{"formula": "a-In–Ga–Zn–O with cation ratio In:Ga:Zn = 2:1:3", "case": "Zn atom (with a share of the trapped electrons; neighbours O at 2.01, 2.01 and 2.12 Å; nearest metal Zn at 2.42 Å; 4.44 Å from the defect) at interstitial H (charge -1; as a hydroxyl; nearest metals Zn at 2.5 Å, Ga at 2.7 Å, Zn at 2.7 Å, In at 2.9 Å and In at 2.9 Å)", "xc": "r²SCAN ΔSCF", "remark": "not checked against measurements; a learned potential made the glass; it may ionize in a larger cell; metals trap two of the electrons, and in HSE06 such forms are almost never as stable as charge +1; includes a lasting rearrangement of the glass; without the cell's charged background, about 0.2 eV higher per unit of positive charge", "ΔEB(Zn 2p) with respect to the pristine-film Zn average [eV]": 0.33}
{"formula": "(001)-oriented polar orthorhombic Hf0.5Zr0.5O2 (space group Pca2_1) between short-circuited (110)-oriented tungsten electrodes", "case": "8 cation planes thick, ordered alloy, bcc W strained to fit the film, abrupt single-domain model, polarization counted from cubic fluorite, with Nb in place of the metal of the electrode's first plane at its top interface, polarized away from the top interface, at the interface that the polarization points away from", "xc": "r²SCAN+rVV10", "remark": "not checked against measurements", "N_contacts/A for O(film)–Nb(electrode) [per nm²]": 22.7, "minimum distance between O in the film and Nb in the electrode [Å]": 2.11, "average O(film)–Nb(electrode) contact distance [Å]": 2.23, "N_contacts/A for Zr(film)–Nb(electrode) [per nm²]": 15.1, "minimum distance between Zr in the film and Nb in the electrode [Å]": 2.96, "average Zr(film)–Nb(electrode) contact distance [Å]": 3.60}
{"formula": "clean InAs(001) beta2(2x4)", "case": "reaction HCl(g) → Cl* + H* (dissociative adsorption) at the two atoms of one dimer (bare As and bare As), the dimer is a top one, 2.96 nm² cell", "xc": "HSE06-D3(BJ)//r²SCAN+rVV10", "remark": "r2SCAN+rVV10 missed its lab check on barriers", "activation energy with respect to the adsorbed reactant [eV]": 1.11, "ETS relative to separated reactants [eV]": 0.73, "reverse activation energy [eV]": 0.22}
{"formula": "SiO2(101) surface (α-cristobalite) bearing 4.9 OH/nm² as single silanols", "case": "reaction O-H* + VOCl3 → O-VCl3(OH)* (addition across a double bond), 1.63 nm² cell", "xc": "rev-vdW-DF2//r²SCAN+rVV10", "remark": "not checked against measurements", "precursor-state adsorption energy before reaction (negative = bound) [eV]": -0.37, "reaction energy relative to the separated reactants [eV]": -0.04}
{"formula": "baddeleyite (zirconium oxide)", "case": "Au substituting for Zr, net spin 0 μB at charge -1 and 1 μB at charge -2", "xc": "DD-r²SCAN", "remark": "such barriers missed their lab check, and real ones can be far lower", "classical barrier to electron trapping by the defect in charge state -1, from configuration-coordinate curves [eV]": 0.22, "nonradiative electron capture barrier in the Marcus approximation, charge state -1 before capture [eV]": 0.19}
{"formula": "baddeleyite-type hafnium dioxide", "case": "Y–C defect pair (Y_Hf–C_O), charge +2, spin 1/2, on the O site with 3 Hf at a mean 2.08 Å, about C1 symmetry, nucleus: Y with 6 O at 2.14 to 2.29 Å and 1 C at 2.66 Å, part of the defect, 2.66 Å from the atom with the most spin", "xc": "PBEsol on HSE06 geometries", "spin-up minus spin-down electron count in the atom's Voronoi cell [electrons]": 0.002}
{"formula": "aluminium nitride", "case": "Ag substituting for Al, charge +1, spin 3/2, about C3v symmetry, nucleus: Al with 4 N at 1.88 to 1.89 Å, 3.14 Å from the atom with the most spin, mean of 3 alike", "xc": "HSE", "quadrupole coupling constant CQ(²⁷Al) [MHz]": 3.24, "asymmetry parameter η": 0.05, "spin-up minus spin-down electron count in the atom's Voronoi cell [electrons]": 0.001, "site-projected net spin of s character (PAW sphere) [electrons]": -0.001, "integrated p spin density inside the atomic PAW sphere [electrons]": -0.002, "atomic d spin population ρd (PAW sphere) [electrons]": 0.003}
{"formula": "otherwise clean Ge(001)-(2×1) surface", "case": "reaction AlCl2* → AlCl* + Cl* (decomposition of an adsorbed fragment; the group's Cl moves to a surface Ge atom that is bonded to its site, and its Al atom bonds to a surface Ge atom that is two bonds from its site) at neighbouring atoms of two dimers in one row (Ge-AlCl2 and Ge-Cl), 2.56 nm² cell", "xc": "r²SCAN+rVV10", "remark": "this method missed its lab check on barriers; a higher saddle may lie on the way; a state with two lone dangling bonds may have a lower, spin-polarized form; the surface rearranged as it relaxed", "activation energy Ea [eV]": 1.15, "reverse activation energy [eV]": 0.24}
{"formula": "bilayer of MoSiGeN4 (N-Ge-N-Mo-N-Si-N from the bottom) on WSi2N4 in AbBcBbA CaAbAaC stacking", "case": "sites lettered from the bottom, anions in capitals, strained to a common lattice", "xc": "HSE06 on r²SCAN+rVV10 geometries", "remark": "not checked against measurements", "calculated band-gap energy [eV]": 1.33}
{"formula": "3C-SiC", "sg": "F-43m", "case": "N on C's site next to a vacancy of Si, 3C polytype, charge -1, spin 1, about C3v symmetry, nucleus: C with 4 Si at 1.88 to 1.91 Å, 2.97 Å from the atom with the most spin, mean of 6 alike", "xc": "HSE", "smallest-magnitude principal value of the ¹³C hyperfine tensor [MHz]": 5.06, "¹³C hyperfine principal value A2 (intermediate in magnitude) [MHz]": 5.10, "¹³C hyperfine principal value Azz (largest in magnitude) [MHz]": 10.1, "core spin-polarisation contribution to the ¹³C Fermi contact term [MHz]": -1.63}
{"formula": "low-density non-crystalline InGaZnO4 (mass density 5.53 g/cm³)", "case": "O atom (of a hydroxyl; neighbours Zn at 2.05 Å (which has 4 O), In at 2.12 Å (5 O); H at 0.967 Å; 0.97 Å from the defect) at interstitial H (charge +1; as a hydroxyl; nearest metals In at 2.5 Å, Zn at 2.6 Å, Zn at 2.8 Å, Ga at 2.9 Å and Zn at 3.2 Å), 1 eV broadening, energy scale calibrated to ZnO's measured peak", "xc": "r²SCAN with half a core hole", "remark": "not checked against measurements; a learned potential made the glass", "maximum cross-section σ_max of the 1st of 3 O K-edge absorption peaks [Mb]": 1.18, "O K-edge absorption cross section at the 2nd of 3 peaks [Mb]": 0.89, "σ_peak (O K-edge XAS, peak 3 of 3) [Mb]": 0.47}
{"formula": "gaseous V(O)H2", "case": "name: dihydridooxovanadium", "xc": "binary-encounter-Bethe (BEB) theory on G0W0 levels//ωB97X-D3(BJ)", "remark": "not checked against measurements", "peak electron-impact total ionization cross section (TICS) [Å²]": 6.36, "E(σ_max) for electron-impact ionization [eV]": 84}
{"formula": "a-Ga-Zn-O (cation ratio Ga:Zn = 1:5)", "case": "Zn atom (neighbours O at 1.89, 1.97 and 2.12 Å; H at 1.62 Å; nearest metal Zn at 2.77 Å; 1.62 Å from the defect) at interstitial H (charge -1; as H on metal; nearest metals Zn at 1.6 Å, Zn at 1.8 Å, Zn at 3.0 Å, Zn at 3.0 Å and Zn at 3.2 Å)", "xc": "r²SCAN", "remark": "not checked against measurements; a learned potential made the glass; usually not the lowest form at this charge; without the cell's charged background, about 0.2 eV higher per unit of positive charge; with the core hole its sign may differ", "Zn 1s binding energy shift without final-state effects, relative to the Zn average in the defect-free film [eV]": 0.47, "initial-state ΔBE(Zn 1s) vs. the same atom without the defect [eV]": -0.59}
{"formula": "reaction Ti(N(CH3)2)2Cl2* → Ti(CH3NCH2)(N(CH3)2)Cl2* + H* on Al-terminated γ-TiAl(110) precovered with 7.3 Cl per nm²", "case": "1.37 nm² cell", "xc": "harmonic transition-state theory on RPBE//rev-vdW-DF2", "remark": "the surface itself rearranges; the layer rearranges into a lower form than its reference; the layer has a lower arrangement that the search missed; the barrier may be too high, as the path starts above the reactants' lowest state; counts from the reactant's rearranged layer; the top may be too high, as its layer is in a higher form than the reactant's; the search may have missed a lower arrangement of the layer; may include a further rebuilding of the surface; the layer is metastable; the barrier may be too low, as DFT didn't follow the whole path; may be too fast, as any rise to the separated fragments isn't counted; the reactant is unbound in this method, so this means little", "log10 of the forward rate coefficient in s⁻¹ at 200 °C": -18.8, "log10 of the forward rate coefficient in s⁻¹ at 300 °C": -14.0, "log10 of the forward rate coefficient in s⁻¹ at 400 °C": -10.5}
{"formula": "the aqueous conversion of [Fe(C2H3O2)3(H2O)3] (octahedral, sextet, ligand bound by 3 carboxyl O) to [Fe(C2H3O2)3(H2O)] (octahedral, sextet, ligand bound by 5 carboxyl O)", "case": "balanced by liquid water; ligand, in any protonation state: acetate", "xc": "ωB97M-V/SMD//B3LYP-D4 with no outer waters", "remark": "not checked against measurements", "standard ΔG at 25 °C [kJ/mol]": -3.7}
{"formula": "(2×2)-O_hcp/Ru(0001) at θ_O = 0.25", "case": "N atom (bonded to 2 C and Si, and to Ru of the surface; one of 2 alike) of intact adsorbed SiH2(NMe2)2, coverage 0.99 per nm²", "xc": "r²SCAN on r²SCAN+rVV10 geometries", "remark": "at best metastable, as a reacted form is lower; a bond of the surface opens", "ground-state QTAIM charge of N [e]": -1.34, "QTAIM charge of N in the presence of the core hole, including the hole's charge [e]": -1.25, "Bader electrons gained by the adsorbate upon core-hole creation (overestimates the charge transfer)": 0.56, "range of initial-state N 1s core-level shifts among like atoms (max − min) [eV]": 0.24}
{"formula": "hafnium zirconate", "sg": "Pc", "case": "Y–F defect pair (Y_Zr–F_O), polar orthorhombic phase, Hf and Zr in alternate (001) planes, charge -1, spin 1/2, on the O site with 1 Hf and 2 Zr at a mean 2.11 Å, about C1 symmetry, nucleus: Hf with 7 O at 2.06 to 2.23 Å, 3.39 Å from the atom with the most spin", "xc": "HSE", "remark": "this charge is never the stable one", "spin-up minus spin-down electron count in the atom's Voronoi cell [electrons]": 0.018, "site-projected net spin of s character (PAW sphere) [electrons]": 0.001, "atomic d spin population ρd (PAW sphere) [electrons]": 0.018}
{"formula": "reaction Rh(EtCp)(chd)* → Rh(cyclo[CH2CHCHCHCHCH])(EtCp)* + H* on Rh(100)", "case": "chd: 1,3-cyclohexadiene", "xc": "harmonic transition-state theory on RPBE//rev-vdW-DF2", "remark": "a lower path, on which other bonds change too, may exist", "log10 of the reactive sticking coefficient at 300 °C": -13.1}
{"formula": "amorphous Al2O3 with 7.2 OH per nm²", "case": "surface O atom (bonded to 2 Al; accepting an H bond from N; 2.3 Å below the adsorbate-free surface's top heavy atom) beside reacted Zr(NEtMe)4 (turned into C12H33N4Zr (with H from the slab, on O)), coverage 0.45 per nm²", "xc": "HSE06 ΔSCF on r²SCAN+rVV10 geometries", "remark": "its lab check passed, but had no case like this; one small patch, and a learned potential made the glass; the surface is metastable, as it has a lower form; other products may be lower", "O 1s binding energy (referenced to the vacuum level of the adsorbate-free surface, calibrated to one measured line) [eV]": 535.23, "O 1s core-level shift with respect to the substrate line [eV]": -0.76}
{"formula": "diffusion of Ti along the Rh(111)–TaN(0001) coincidence boundary, with Ta-terminated WC-type TaN", "case": "matched at 16:13 surface cells, rotated by 13.9°, TaN strained by 1.5% and 1.5%", "xc": "r²SCAN", "remark": "this method missed its lab check; an idealized interface", "Ea along [-101], with any defect formation energy included [eV]": 3.07, "Ea along [1-21], with any defect formation energy included [eV]": 3.07, "change in diffusion activation energy from bulk to boundary (direction of lowest activation energy) [eV]": -0.66, "minimum Qgb plus segregation energy, relative to lattice diffusion [eV]": -0.47}
{"formula": "a-In–Ga–Zn–O with cation ratio In:Ga:Zn = 5:1:6", "case": "O atom (bonded to 1 In and 3 Zn; 3.50 Å from the defect) at interstitial H (charge -1; as a hydroxyl; nearest metals Zn at 2.3 Å, Zn at 2.4 Å, Zn at 2.5 Å, In at 2.9 Å and Zn at 2.9 Å)", "xc": "r²SCAN", "remark": "not checked against measurements; a learned potential made the glass; it may ionize in a larger cell; metals trap two of the electrons, and in HSE06 such forms are almost never as stable as charge +1; includes a lasting rearrangement of the glass; without the cell's charged background, about 0.2 eV higher per unit of positive charge; with the core hole its sign may differ", "O 1s binding energy shift without final-state effects, relative to the O average in the defect-free film [eV]": 0.19, "initial-state ΔBE(O 1s) vs. the same atom without the defect [eV]": -0.23}
{"formula": "bond cleavage in N2H4* to yield NH2NH* and H* on Mo(110) with an acetylacetonate adlayer of 2.3 ligands nm⁻²", "case": "1.75 nm² cell, acac: acetylacetonate", "xc": "r²SCAN+rVV10//rev-vdW-DF2", "remark": "the same calculation in rev-vdW-DF2 missed its lab check on clean surfaces' barriers; the layer has a lower arrangement that the search missed; the clean surface's cell may differ in width", "change in transition-state energy from the clean surface, with both energies relative to the gas [eV]": 0.46}
{"formula": "diffusion of the interstitial B along the Σ3 (112)[1-10] symmetric tilt grain boundary in L12 Al3Sc", "xc": "RPBE", "remark": "not checked against measurements", "segregation energy referenced to the identical defect in bulk Al3Sc (negative values favor segregation) [eV]": -1.00}
{"formula": "sublimation Ga2(C5H12N3)2(NMe2)4(s) → Ga2(C5H12N3)2(NMe2)4(g) (C5H12N3 has SMILES CN(C)C(=[N-])N(C)C)", "case": "molecular crystal, space group P-1, 2 formula units per primitive cell, hypothetical packing copied from the Al analogue, an ordered model of a disordered crystal", "xc": "r²SCAN+rVV10//rev-vdW-DF2", "remark": "the same calculation in rev-vdW-DF2 missed its lab check on differences between like compounds", "static energy of sublimation ΔE_sub, phonons and molecular vibrations excluded [kJ/mol]": 163.5, "Δ_subH at 298 K (approximated by static Δ_subE − 2RT) [kJ/mol]": 158.5}